Computed values

crystal  case  method  remark  result
β-Si3N4(0001) surface with 6.0 NH2/nm² and 6.0 NH/nm²  reaction N-Ta(NtBu)(NEt2)2* + NH3 → N-Ta(NtBu)(NH2)(NEt2)* + HNEt2 (co-reactant's ligand exchange; following N-H* + Ta(NtBu)(NEt2)3 → N-Ta(NtBu)(NEt2)2* + HNEt2; the grafted Ta is bonded to one NH of the surface), surface cell area 1.50 nm²  r2SCAN+rVV10  -  ZPE(TS) − ZPE(adsorbed state) -0.17 eV; ZPE correction to the transition state energy, referenced to the separated reactants -0.04 eV; ZPE correction to the adsorption energy of the unreacted adsorbed state 0.13 eV; zero-point vibrational energy (ZPVE) correction to the reaction energy between separated reactants and separated products 0.05 eV
stepped Si(001)-(2×1) with nonrebonded SB steps, H-terminated except at the reaction site  reaction C2H2(g) → C2H2* (addition to dangling bonds; one C atom bonds to each site) at two neighbouring atoms of a step's edge (bare Si and bare Si), surface cell area 4.73 nm²  r2SCAN+rVV10  -  ZPE(TS) − ZPE(adsorbed state) -0.03 eV; ZPE correction to the transition state energy, referenced to the separated reactants 0.01 eV; ΔZPE of reaction (separated reactants → product) 0.14 eV
a-SiO2 with 4.1 OH/nm²  etch step (*O)2SiF2 + HF(g) + NH3(g) → (*O)SiF3 + *OH + NH3(g) (HF breaking the Si-O back bond, with NH3 as the proton's relay; once the site has reacted with 1 HF), initial bond lengths at one Si site: Si–F 1.57 and 1.58 Å, Si–O 1.59 and 1.61 Å, cell area 1.45 nm²  r2SCAN+rVV10  one patch of a glass that a learned potential made; one site of one small amorphous model; the surface is metastable, as it has a lower form  ΔE_ZPE for the barrier measured from the adsorbed state -0.02 eV; ZPE correction to the transition-state energy (vs. separated reactants) 0.15 eV; ZPE correction to the co-adsorption energy of the two molecules in the pre-reaction state 0.17 eV; zero-point vibrational energy correction to the overall reaction energy, separated reactants to separated products 0.09 eV
otherwise H-saturated Ge(110)  reaction SnH4(g) → SnH3* + H* (dissociative adsorption) at two bonded surface atoms (bare Ge and bare Ge), surface cell area 1.36 nm²  r2SCAN+rVV10  -  ZPE(TS) − ZPE(adsorbed state) -0.01 eV; ZPE correction to the transition state energy, referenced to the separated reactants 0.02 eV; ZPE correction to the adsorption energy of the unreacted adsorbed state 0.03 eV; ΔZPE of reaction (separated reactants → product) 0.07 eV
H-covered Ge(001)-2×1  reaction H* + H* → H2(g) (recombinative desorption) at the two atoms of one dimer (Ge-H and Si-H), 2.56 nm² cell  r2SCAN+rVV10  other bonds change too; the surface rearranged as it relaxed  ZPE correction to the barrier -0.10 eV; zero-point vibrational energy (ZPVE) correction to the reaction energy for forming the separated products -0.15 eV
H-covered diamond(111)  reaction H* + H* → H2(g) (recombinative desorption) at two neighbouring top atoms (C-H and C-H), 0.88 nm² surface cell  r2SCAN+rVV10  -  zero-point correction to the activation barrier -0.33 eV; zero-point correction to the reaction energy (to the separated products) -0.41 eV
hydroxylated α-Al2O3(0001), with 15.3 bridging OH per nm²  reaction O-H* + GaEt3 → O-GaEt2* + C2H6 (first ligand exchange), 1.37 nm² cell  r2SCAN+rVV10  -  ZPE(TS) − ZPE(adsorbed state) -0.05 eV; ZPE correction to the transition state energy, referenced to the separated reactants -0.05 eV; ZPE correction to the adsorption energy of the unreacted adsorbed state 0.01 eV; zero-point vibrational energy (ZPVE) correction to the reaction energy between separated reactants and separated products 0.00 eV
clean Si(001)-2x1 with its in-plane lattice constant changed by +3.0%  reaction As (adatom) + Si (top layer) → As (top layer) + Si (adatom) (an adatom's exchange into the top layer), surface cell area 2.51 nm²  r2SCAN+rVV10  a bare dimer is flat rather than buckled in some state; a structure isn't fully relaxed; its electronic state is in doubt; on this stretched face a flat dimer may be lower  ZPE correction to the barrier -0.02 eV; ZPE correction to the reaction energy 0.00 eV
clean (100) surface of TiN  reaction Hf(NMe2)4 → Hf(NMe2)3* + NMe2* (dissociative adsorption), surface cell area 1.16 nm²  r2SCAN+rVV10  crowded by its periodic images; its electronic state is in doubt  ZPE(TS) − ZPE(adsorbed state) -0.01 eV; ZPE correction to the transition state energy, referenced to the separated reactants -0.02 eV
(111)B-oriented InAs with a clean 2×2 surface  reaction H2S(g) → SH* + H* (dissociative adsorption) at two atoms of one trimer (bare As and bare As), surface cell area 1.92 nm²  r2SCAN+rVV10  -  ZPE(TS) − ZPE(adsorbed state) -0.06 eV; ZPE correction to the transition state energy, referenced to the separated reactants -0.02 eV; ZPE correction to the adsorption energy of the unreacted adsorbed state 0.04 eV